Simulation summary

| crystal | space group | case | measured | theory | remark | calculated Eg [eV] |
|---|---|---|---|---|---|---|
| Pt2CuAl3 | P-3m1 | - | - | r²SCAN-L | - | 0.00 |
| VWS3Te | No. 156 | - | - | HSE06+D3(BJ) | doubtful | 0.35 |
| wurtzite ZnO | No. 186 | uniaxial strain ε = +2% along [11-20] | unstrained ZnO (hexagonal, P63mc): band gap = 3.3 eV | hybrid DFT (HSE06) | - | 2.48 |
| TiAg4TeS3 | No. 8 | - | - | PBEsol+DMFT | - | 1.17 |
| MoVSe2Te2 | P3m1 | - | - | hybrid DFT (HSE06) | - | 0.00 |
| AlIrS | No. 31 | - | - | DFT (PBEsol) | - | 0.51 |
| SnB2Se4 | I422 | - | - | rMS-RPBEl | - | 1.76 |
| AgScSe2 | No. 156 | fixed ScAgS2 cell | - | hybrid DFT (HSE06) | - | 1.71 |
| ordered CdS0.2Te0.8 | No. 160 | fixed Hg5STe4 cell | - | DFT (PBEsol) | - | 0.25 |
| SnTiZrSe6 | No. 156 | uniaxial strain ε = +1% along [0001] | - | HSE06+D3 | - | 0.70 |
| ordered Sn0.25Ge0.75 | No. 115 | -0.5% isotropic strain within the (001) plane | - | DFT-LDA | - | 0.00 |
| Ga3V2Nb | No. 12 | - | - | hybrid DFT (HSE06) | - | 0.00 |
| BaSbAsO6 | No. 149 | - | - | DD-r²SCANH | - | 6.67 |
| LuOBr | No. 129 | fixed LaOBr cell | - | hybrid DFT (HSE06) | - | 4.43 |
| InAl2P3 | I-4m2 | +2% biaxial strain in the (001) plane, other dimensions held | - | DFT (r2SCAN) | - | 1.96 |
| HgSnSe | Cmme | -1% biaxial strain in the (001) plane | - | HISS+SOC | - | 0.00 |
| Pt5W | No. 189 | at 3 GPa | - | DFT-LDA | - | 0.00 |
| NbLa2KO6 | No. 12 | -1.5% isotropic strain within the (010) plane | - | GW (G0W0@HSE06) | - | 5.84 |
| Al2TaC3 | P-3m1 | on the lattice of Zr2TaC3 | - | DFT (PBEsol) | - | 0.00 |
| Mn2Sc3Mg | No. 123 | - | - | hybrid DFT (HSE06) | doubtful: it relaxed to a cell whose proportions differ from the given one's by over 8% | 0.00 |
| AlZnBTe4 | No. 82 | - | - | B1WC | - | 2.47 |
| Rb2PtTe2 | Immm | - | - | MGGAC | - | 1.60 |
| VMo3N4 | P-6m2 | - | - | HISS | - | 0.00 |
| Sc3CoAl3Ga2 | P-62m | - | - | hybrid DFT (HSE06) | - | 0.00 |